DFT results

Crystal & Space group & System & Method & Remark & Substitution energy E$_{sub}$ [eV] \\
\hline
NaCu2 & Fd-3m & Pb substituting for Na, 1 in 8 & r2SCAN+SOC & doubtful: it includes the strain energy of another functional's geometry & -0.17 \\